Computed values

Calculations on Tl2MoO6 (P-31m) (on the lattice of In2MoO6) with HSE06@PBE yield a calculated band gap of 2.92 eV. With DFT (PBE), we obtain for La$_{3}$NiGe$_{6}$ (Cmcm) a magnetic moment of 0.00 μB per atom. With MACE-MPA-0 (machine-learned potential), we obtain for Y$_{6}$GaAlN$_{8}$ (P3m1) an incompressibility of 99 GPa. With DFT (PBEsol), we obtain for In$_{2}$GaAlSb$_{4}$ (Pm) (remark: doubtful: the gap is so narrow that the bands may be crossed or inverted) a calculated minimum direct energy gap of 0.059 eV.